First-principles data

Compound  Space group  System  Theory  Remark  Classical capture barrier from the configuration-coordinate curves (hole capture at charge +3) [eV]
monoclinic hafnia  No. 14  substitutional Br on the O site (Br<sub>O</sub>), 3-fold Hf-coordinated O site, mean distance 2.08 Å, total magnetic moment 1 μB for q = +4 and 0 μB for q = +3  HSE06  it has rearranged away from the named sites; one charge is never the lowest (negative U); the host also self-traps holes; such barriers missed their lab check, and real ones can be far lower  0.24